{"compound": "HfZr₄Zn", "space_group": "P4/mmm, no. 123", "method": "SOGGA", "density of electronic states g(E) within roughly 0.2 eV on either side of the Fermi level [states/eV per atom]": 1.327}
{"compound": "RhNiCuZn", "space_group": "F4̄3m, no. 216", "system": "(1 1 0) face, 10.2 Å slab", "method": "vdW-DF-cx", "remark": "doubtful: the cells may be in different spin or electronic states, so their differences needn't come from the stated change", "density of electronic states g(E) within roughly 0.2 eV on either side of the Fermi level [states/eV per atom]": 1.374}
{"compound": "Ti₃Al", "space_group": "I4/mmm, no. 139", "system": "(1 0 0) face, 3.9 Å slab", "method": "DFT-r2SCAN", "density of electronic states g(E) within roughly 0.2 eV on either side of the Fermi level [states/eV per atom]": 1.331}
{"compound": "Ti2Te", "space_group": "I4/mmm", "method": "LDA+SOC", "density of electronic states g(E) within roughly 0.2 eV on either side of the Fermi level [states/eV per atom]": 0.802, "average Fermi velocity [10⁵ m/s]": 3.596}
{"compound": "BaTeSe", "space_group": "Imm2, no. 44", "method": "r2SCAN+SOC", "density of electronic states g(E) within roughly 0.2 eV on either side of the Fermi level [states/eV per atom]": 0.200}
{"compound": "YAu4", "space_group": "C2/m", "system": "(110) surface, 10.6 Å film", "method": "r2SCAN+SOC", "density of electronic states g(E) within roughly 0.2 eV on either side of the Fermi level [states/eV per atom]": 0.367}
{"compound": "WHg₂TlF₆", "space_group": "Immm, no. 71", "method": "DFT-PBEsol", "density of electronic states g(E) within roughly 0.2 eV on either side of the Fermi level [states/eV per atom]": 1.542}
{"compound": "Ta₇Cr₆", "space_group": "R3̄m, no. 166", "system": "(101̄1) face, 4.2 Å slab", "method": "DFT-r2SCAN", "density of electronic states g(E) within roughly 0.2 eV on either side of the Fermi level [states/eV per atom]": 1.225}
{"compound": "Au₃In₂Bi₂", "space_group": "C2/m, no. 12", "system": "(1 1 0) face, 4.1 Å slab", "method": "DFT-r2SCAN", "density of electronic states g(E) within roughly 0.2 eV on either side of the Fermi level [states/eV per atom]": 0.561}
{"compound": "SrPd₄Si₄", "space_group": "I4/m, no. 87", "system": "(1 0 1) face, 8.0 Å slab", "method": "DFT-PBEsol", "density of electronic states g(E) within roughly 0.2 eV on either side of the Fermi level [states/eV per atom]": 0.393}
{"compound": "MgCuSb", "space_group": "P6₃mc, no. 186", "system": "(101̄0) face, 7.5 Å slab", "method": "MS0", "density of electronic states g(E) within roughly 0.2 eV on either side of the Fermi level [states/eV per atom]": 0.237}
{"compound": "CuFe₂S₃", "space_group": "Pnma, no. 62", "system": "(0 1 0) face, 9.6 Å slab", "method": "DFT-PBEsol", "remark": "doubtful: this method may have relaxed the cell to another structure than the given one", "density of electronic states g(E) within roughly 0.2 eV on either side of the Fermi level [states/eV per atom]": 0.768}
{"compound": "CaAuInGa", "space_group": "C2/m, no. 12", "system": "(1 0 0) face, 10.4 Å slab", "method": "DFT (LDA)", "remark": "doubtful", "density of electronic states g(E) within roughly 0.2 eV on either side of the Fermi level [states/eV per atom]": 0.393}
{"compound": "Pd₃AuSn", "system": "slab cut parallel to the (001) plane, roughly 9 angstroms thick, using the ordered phase's crystallographic axes, outermost tin atoms replaced by indium", "method": "DFT-HSE06", "density of electronic states g(E) within roughly 0.2 eV on either side of the Fermi level [states/eV per atom]": 0.281}
{"compound": "Pd₂CuIn", "space_group": "I4/mmm, no. 139", "system": "(1 0 0) face, 8.1 Å slab", "method": "optB88-vdW", "density of electronic states g(E) within roughly 0.2 eV on either side of the Fermi level [states/eV per atom]": 0.420}
{"compound": "InTeS₂", "space_group": "R3̄m, no. 166", "system": "(101̄0) face, 6.5 Å slab", "method": "DFT-PBEsol", "remark": "doubtful", "density of electronic states g(E) within roughly 0.2 eV on either side of the Fermi level [states/eV per atom]": 0.286}